bare surface of amorphous InGaZnO4, reaction H2 → H* + H* (dissociative adsorption), 1.16 nm² supercell by r2SCAN+rVV10 (remark: one patch of a glass that a learned potential made; charges from the smooth valence density) => Bader charge of the reacting Zn atom at the transition state 1.23 e, Bader charge of the reacting O atom at the transition state -1.17 e
clean wurtzite ZnO(10-10) surface, etch step CF4(g) → CF3 (on 1 O) + F (on 2 Zn) (CF4 breaking its C-F bond), 1.34 nm² surface cell by r2SCAN+rVV10 (remark: charges from the smooth valence density) => Bader charge of the reacting Zn atom at the transition state 1.31 e, Bader charge of the reacting O atom at the transition state -1.12 e, Bader charge of the reacting C atom at the transition state 2.29 e, Bader charge of the reacting F atom at the transition state -0.60 e